r²SCAN+rVV10 run on NbSn2S2Se4 in C2/m finished: average Nb-site bond length (6 nearest neighbors) = 2.616 Å
r2SCAN run on Ba2Nb3O8 in C2/m finished: average Nb-site bond length (6 nearest neighbors) = 2.072 Å
r²SCAN+rVV10 run on NbSnSSe3 in Cm finished: average Nb-site bond length (6 nearest neighbors) = 2.595 Å
r²SCAN+D3(BJ) run on VSnNbS6 in Cm finished: average Nb-site bond length (6 nearest neighbors) = 2.473 Å